Computed values

Within RPBE on r2SCAN geometries, Cr diffusion via vacancies in RuTi [Pm-3m] (Ti-substitutional, in a pair with V_Ti, rich limits at Δμi = 0 or zero vacancy formation energy, whichever is reached first, without other compounds) (remark: the same calculation in r2SCAN missed its lab check; an upper bound; diffusion in real samples may be far faster) is found to have an activation energy of diffusion with equilibrium vacancies, Ru-rich of 4.31 eV and an activation energy of diffusion with equilibrium vacancies, Ti-rich of 5.79 eV.

Be diffusion via vacancies in tantalum carbide [Fm-3m] (C-substitutional, in a pair with V_C, rich limits at Δμi = 0 or zero vacancy formation energy, whichever is reached first, without other compounds) was studied in PBEsol on r2SCAN geometries (remark: the same calculation in r2SCAN missed its lab check; diffusion in real samples may be far faster), where its activation energy of diffusion with equilibrium vacancies, Ta-rich equals 2.69 eV and its activation energy of diffusion with equilibrium vacancies, C-rich equals 3.12 eV.